Crystal; Space group; System; Functional; Remark; Result
ThCoAlH₂; P6₃/mmc; (101̄2) face; RPBE; -; ΔE_ads of undissociated N₂ at the RPBE level -0.47 eV
Sc2TaC2Br; P63/mmc; -; r2SCAN; -; "weighted surface energy of the Wulff shape 0.82 J/m2; area fraction of the dominant facet family in the Wulff shape 63 %; flatness of the equilibrium crystal habit 3.57; elongation of the Wulff shape 1; sphericity (Wulff construction) 0.71; 5 nm particle formation energy -0.941 eV atom⁻¹"
Sc₂Fe₃Al; R3̄m; -; r2SCAN; -; volume per atom 15.3 Å³ per atom
La₁₆Ni₇VO₂₄F₁₆; P1̄; -; r2SCAN+U; -; B0 107 GPa
VTc₂As; Fm3̄m; -; r2SCAN+rVV10; -; net magnetization 0.00 Bohr magnetons per atom
MgTa₂O₆; P4₂/mnm; helium interstitial defect (Heᵢ); r2SCAN; in a cell of 18 atoms; "interstitial helium binding energy -1.41 eV; relaxation volume of one He interstitial 2.4 Å^3"
Ba₃Al₃TaSi₂O₁₄; P321; hydrogen interstitial defect (Hᵢ); derived from HSE06, and from the study of a defect (r2SCAN, against HSE06's band edges); -; energy of formation of singly positively charged hydrogen with the Fermi energy at the hydrogen donor level 2.12 eV
RePt₆Ge; Fm3̄m; -; r2SCAN; -; net magnetization 0.00 Bohr magnetons per atom
Ba₅Ge₄S₃; P2₁/m; (001) face; r2SCAN; -; surface energy γ 0.34 J/m2
TlSe₂; I4/mcm; -; r2SCAN+rVV10; -; "modulus of rigidity 8 GPa; Young's modulus of elasticity 22 GPa"
PdAuAl; P6̄2m; -; r2SCAN+rVV10; -; volume per atom 15.2 Å³ per atom
Cs5Na4Te4; I4/mmm; -; r2SCAN+rVV10; -; net magnetization 0.06 Bohr magnetons per atom
Ti₁₃Nb₄O₄N₁₅; P3̄m1; -; PBEsol; -; "volumetric mass density 5.81 g/cm^3; energy relative to competing phases 50 meV atom⁻¹; Fermi-level density of states 0.38 per eV per atom"
Hf₄C₃O; Pm3̄m; -; PBEsol; -; "weighted surface energy of the Wulff shape 1.77 J/m2; area fraction of the dominant facet family in the Wulff shape 100 %; flatness of the equilibrium crystal habit 1; elongation of the Wulff shape 1; sphericity (Wulff construction) 0.81; 5 nm particle formation energy -1.226 eV atom⁻¹"
K₈H₂(OH); P4/nmm; -; r2SCAN+rVV10; -; volume per atom 43.6 Å³ per atom
WReBe3Si; P63mc; -; r2SCAN; -; formation energy from the elements -0.27 eV atom⁻¹